Calculated properties

Compound, Space group, Case, expt., Functional, Remark, Result
ZnSe, No. 225, -, -, PBE, doubtful, density of states within about 0.2 eV of the Fermi level 0.273 states/eV per atom
CdIn2, No. 225, -, -, PBEsol, -, density of states within about 0.2 eV of the Fermi level 0.381 states/eV per atom; mean Fermi velocity 13.15 10⁵ m/s; shear modulus (Hill average) 6.16 GPa; Young's modulus (Hill average) 17.63 GPa; elastic constant C11 50.02 GPa; elastic constant C12 38.98 GPa
YNi2P2, No. 139, -, -, PBEsol, -, "density of states within about 0.2 eV of the Fermi level 0.298 states/eV per atom; Drude plasma energy (mean over directions) 4.186 eV; Drude plasma energy (in the basal plane) 4.004 eV; Drude plasma energy (along c) 4.529 eV; resistivity times mean free path, ρλ (mean over directions) 15.39 10⁻¹⁶ Ω m²; resistivity times mean free path, ρλ (in the basal plane) 17.05 10⁻¹⁶ Ω m²"
beta-Sn, I41/amd, at 4 GPa, -, LDA, -, density of states within about 0.2 eV of the Fermi level 0.440 states/eV per atom; mean Fermi velocity 13.34 10⁵ m/s
Na2Au, I4/mcm, -, -, r²SCAN, -, "density of states within about 0.2 eV of the Fermi level 0.279 states/eV per atom; Drude plasma energy (mean over directions) 5.922 eV; Drude plasma energy (in the basal plane) 4.358 eV; Drude plasma energy (along c) 8.200 eV; resistivity times mean free path, ρλ (mean over directions) 15.63 10⁻¹⁶ Ω m²; resistivity times mean free path, ρλ (in the basal plane) 24.73 10⁻¹⁶ Ω m²"
LaRhSi3, I4mm, -, -, revPBE, -, density of states within about 0.2 eV of the Fermi level 0.351 states/eV per atom
TiN, -, -, plasma energy 7 eV, r²SCAN, -, "density of states within about 0.2 eV of the Fermi level 0.409 states/eV per atom; mean Fermi velocity 7.266 10⁵ m/s; Drude plasma energy (mean over directions) 7.862 eV; resistivity times mean free path, ρλ (mean over directions) 6.006 10⁻¹⁶ Ω m²"
D022 TiAl3, -, -, -, PBE+SOC, -, density of states within about 0.2 eV of the Fermi level 0.448 states/eV per atom; mean Fermi velocity 4.547 10⁵ m/s
PdAuSnSb, No. 156, -, -, PBE, -, density of states within about 0.2 eV of the Fermi level 0.418 states/eV per atom; mean Fermi velocity 8.441 10⁵ m/s
LuN, No. 225, -, -, WC, -, density of states within about 0.2 eV of the Fermi level 0.041 states/eV per atom
ordered Mo0.5W0.5C, No. 164, -, -, PBEsol, -, "density of states within about 0.2 eV of the Fermi level 0.330 states/eV per atom; mean Fermi velocity 3.608 10⁵ m/s; Drude plasma energy (mean over directions) 4.220 eV; Drude plasma energy (in the basal plane) 4.353 eV; Drude plasma energy (along c) 3.940 eV; resistivity times mean free path, ρλ (mean over directions) 13.60 10⁻¹⁶ Ω m²"
NiCoSi2, No. 123, -, -, PBE, -, density of states within about 0.2 eV of the Fermi level 0.560 states/eV per atom; mean Fermi velocity 3.917 10⁵ m/s
SrPd, No. 63, fixed LaPd cell, -, vdW-DF2, -, density of states within about 0.2 eV of the Fermi level 0.218 states/eV per atom; mean Fermi velocity 3.751 10⁵ m/s
Ru3Cu, No. 187, -, -, r²SCAN, -, density of states within about 0.2 eV of the Fermi level 0.701 states/eV per atom; mean Fermi velocity 5.317 10⁵ m/s; shear modulus (Hill average) 127.9 GPa; Young's modulus (Hill average) 331.2 GPa; elastic constant C11 497.9 GPa; elastic constant C12 177.8 GPa
B2 YIr, Pm-3m, -, -, LAK, "doubtful: the k-mesh, or the interpolation on it, may be too coarse", density of states within about 0.2 eV of the Fermi level 0.189 states/eV per atom; mean Fermi velocity 2.298 10⁵ m/s
LaAuGe, No. 186, +0.75% (0001) biaxial strain, -, r²SCAN, doubtful, density of states within about 0.2 eV of the Fermi level 0.151 states/eV per atom
AgCu2Ge, No. 225, -, -, LDA, -, density of states within about 0.2 eV of the Fermi level 0.229 states/eV per atom; mean Fermi velocity 10.11 10⁵ m/s
Hf2CP, No. 160, -, -, r²SCAN, -, "density of states within about 0.2 eV of the Fermi level 0.459 states/eV per atom; mean Fermi velocity 4.086 10⁵ m/s; Drude plasma energy (mean over directions) 3.579 eV; Drude plasma energy (in the basal plane) 3.257 eV; Drude plasma energy (along c) 4.148 eV; resistivity times mean free path, ρλ (mean over directions) 17.30 10⁻¹⁶ Ω m²"
WNbC, No. 160, -, -, PBE, -, density of states within about 0.2 eV of the Fermi level 0.609 states/eV per atom; mean Fermi velocity 4.843 10⁵ m/s
HfOs, No. 221, -, -, rev-vdW-DF2, -, density of states within about 0.2 eV of the Fermi level 0.173 states/eV per atom; shear modulus (Hill average) 124.8 GPa; Young's modulus (Hill average) 317.1 GPa; elastic constant C11 422.6 GPa; elastic constant C12 133.4 GPa; elastic constant C44 113.1 GPa
Ag, -, at a pressure of 20 GPa, -, PBE, -, density of states within about 0.2 eV of the Fermi level 0.239 states/eV per atom; mean Fermi velocity 14.93 10⁵ m/s
TiRhCoAl, No. 99, -, -, PBEsol, -, density of states within about 0.2 eV of the Fermi level 0.626 states/eV per atom; mean Fermi velocity 2.719 10⁵ m/s; shear modulus (Hill average) 73.97 GPa; Young's modulus (Hill average) 197.8 GPa; elastic constant C11 256.3 GPa; elastic constant C12 189.8 GPa
A15 Nb3Ga, -, fixed Nb3Sb cell, -, r²SCAN, -, density of states within about 0.2 eV of the Fermi level 1.529 states/eV per atom
AuIn2Sn, No. 187, fixed AuAg2Sn cell, -, r2SCAN+SOC, -, density of states within about 0.2 eV of the Fermi level 0.346 states/eV per atom
hexagonal PdTe, -, -, -, PBEsol, -, "density of states within about 0.2 eV of the Fermi level 0.488 states/eV per atom; mean Fermi velocity 6.029 10⁵ m/s; Drude plasma energy (mean over directions) 5.924 eV; Drude plasma energy (in the basal plane) 5.432 eV; Drude plasma energy (along c) 6.802 eV; resistivity times mean free path, ρλ (mean over directions) 9.406 10⁻¹⁶ Ω m²"
RuMg, No. 187, -, -, LDA, doubtful, density of states within about 0.2 eV of the Fermi level 1.004 states/eV per atom; mean Fermi velocity 2.925 10⁵ m/s
γ-MgAgSb, -, at a pressure of 6 GPa, -, WC, -, density of states within about 0.2 eV of the Fermi level 0.141 states/eV per atom
Ta3Sn, Pm-3n, -, -, PBEsol, -, density of states within about 0.2 eV of the Fermi level 1.165 states/eV per atom
tetragonal CsO2, -, +1% (110) biaxial strain, -, r2SCAN+SOC, -, density of states within about 0.2 eV of the Fermi level 2.205 states/eV per atom; mean Fermi velocity 0.858 10⁵ m/s
Al2NP, R-3m, -, -, LDA, -, density of states within about 0.2 eV of the Fermi level 0.208 states/eV per atom; mean Fermi velocity 8.437 10⁵ m/s; shear modulus (Hill average) 57.85 GPa; Young's modulus (Hill average) 154.6 GPa; elastic constant C11 205.4 GPa; elastic constant C12 127.6 GPa
Ag3OI, Pm-3m, -, -, PBEsol+D3(BJ), -, density of states within about 0.2 eV of the Fermi level 0.260 states/eV per atom
BaSi, No. 63, -, -, r²SCAN, -, density of states within about 0.2 eV of the Fermi level 0.244 states/eV per atom